| formula | symmetry | functional | Θ_D (elastic) [K] |
|---|---|---|---|
| rhombohedral Al1 Ga1 In1 O6 Sc1 | R3 | SevenNet-l3i5 (machine-learned potential) | 583.9 |